Calculated properties

crystal; system; functional; Hirshfeld charge of the hafnium atom [e]; Hirshfeld charge on the germyl ligand [e]; Hirshfeld charge on each NMe2 ligand [e]
gaseous Hf(GeH3)(NMe2)3; name: tris(dimethylamido)(germyl)hafnium; ωB97X-D3(BJ); 0.60; -0.26; -0.11